Compound & Symmetry & System & Functional & Remark & Result \\
\hline
Ru2Al3 & I4/mmm & free-standing 2.14 nm thick (001) film, 15 atomic layers, both faces Al-terminated and cut 1.26 Å above the next Ru layer, 300 K, current along [110] & RPBE on rescaled r2SCAN geometries & not checked against measurements & ballistic conductance per width (Fermi level shifted by -0.2 eV) 15.9 G₀/nm; ballistic conductance per width (Fermi level shifted by -0.1 eV) 14.5 G₀/nm; ballistic conductance per width (Fermi level shifted by +0.1 eV) 12.5 G₀/nm; ballistic conductance per width (Fermi level shifted by +0.2 eV) 11.5 G₀/nm \\
cobalt monosilicide & P2$_1$3 & freestanding 1.75 nm (100) film, ordered adsorption of 5.2 H atoms per nm² on the upper surface of a film 32 atomic layers thick, both surfaces ending in Co/Si and cut 0.87 Å above the next Co/Si layer, current flow at 300 K along the in-plane <100> direction that conducts better & DFT (r2SCAN) & not checked against measurements; magnetic here, unlike the bulk, perhaps spuriously; functionals differ widely on its moments & ballistic conductance per width (Fermi level shifted by -0.2 eV) 5.10 G₀/nm; ballistic conductance per width (Fermi level shifted by -0.1 eV) 4.03 G₀/nm; ballistic conductance per width (Fermi level shifted by +0.1 eV) 4.31 G₀/nm; ballistic conductance per width (Fermi level shifted by +0.2 eV) 4.43 G₀/nm \\
Al$_3$Ni$_2$ & P$\bar{3}$m1 & freestanding 0.42 nm (10$\bar{1}$0) film, 4 atomic layers, Al-terminated on both sides, T = 300 K, transport along [0001] & RPBE on rescaled r2SCAN geometries & not checked against measurements; very sensitive to the Fermi level & ballistic conductance per width 0.809 G₀/nm; ballistic conductance per cross-sectional area 0.148 ×10¹⁵ S/m²; ratio to the bulk's ballistic conductance per area 0.330; ratio to the bulk's conductivity (at the same constant relaxation time) 0.190 \\
AlSc & Pm$\bar{3}$m & freestanding 0.24 nm (110) film, 1 monolayer, 300 K, transport along [001] & PBEsol on rescaled r2SCAN geometries & not checked against measurements; the relaxation wasn't fully converged & ballistic conductance per width 4.41 G₀/nm; ballistic conductance per cross-sectional area 1.44 ×10¹⁵ S/m²; ratio to the bulk's ballistic conductance per area 3.88; ratio to the bulk's conductivity (at the same constant relaxation time) 3.71; share of the ballistic conductance in the majority spin channel 40 % \\